one Re adatom on free-standing monolayer 1H-MoS2 with a 21.8° pentagon/heptagon tilt grain boundary (S-S bonded) / r2SCAN+rVV10 (remark: this method missed its lab check; a second code binds it more weakly) / binding energy at the global-minimum site with respect to the free atom, positive if bound: 8.04 eV
amorphous InGaZnO4 of low density (4.75 g/cm³), O atom (neighbours Ga at 1.86 Å (which has 4 O), Ga at 1.86 Å (3 O), In at 2.11 Å (5 O); 2.97 Å from the defect) at interstitial H (charge -1; as H on metal; nearest metals Ga at 1.5 Å and In at 3.3 Å) / HSE06 ΔSCF on r2SCAN geometries (remark: not checked against measurements; a learned potential made the glass; usually not the lowest form at this charge; without the cell's charged background, about 0.2 eV higher per unit of positive charge) / O 1s binding energy relative to the average for oxygen in the defect-free film: 0.16 eV
amorphous indium gallium oxide with an atomic In:Ga ratio of 1:1, Ga atom (bonded to 5 O; 3.48 Å from the defect) at an O vacancy holding two H (charge 0; as two H on metals; the missing O was bonded to 1 In and 2 Ga; nearest metals Ga at 1.9 Å, Ga at 2.0 Å, In at 2.2 Å, In at 3.2 Å and Ga at 3.2 Å) / DFT-r2SCAN (remark: such values missed their lab check; a learned potential made the glass) / ⁷¹Ga QCC (C_Q): -24.9 MHz / quadrupole asymmetry parameter η: 0.40
wurtzite Al0.75Sc0.25N in which Hf replaces 4.17% of the cations and C replaces 4.17% of the anions, zero pressure, one Al34Sc12Hf2C2N46 SQS, single-domain state / DFT-r2SCAN (remark: not checked against measurements) / piezoelectric tensor element e33: 2.43 C/m2 / piezoelectric tensor element e31: -0.73 C/m2 / piezoelectric tensor element e15: -0.22 C/m2 / thin-film piezoelectric stress constant e31,f (clamped): -2.09 C/m2